SiO₂ on Si₀.₅Ge₀.₅(001) coherently strained to Si, Si dangling bond (backed by two Si and one Ge, a centre of the Pb family) with B in place of the Si near the interface, 0.9 Å deep in Si₀.₅Ge₀.₅, measured from interface 1 by r2SCAN (remark: one site in one model; shallow levels aren't counted) -> preferred charge state in the p-type limit (Fermi level at the Si₀.₅Ge₀.₅ VBM) 0.00 e, thermodynamically stable charge state at E_F = E_CBM in Si₀.₅Ge₀.₅ -1 e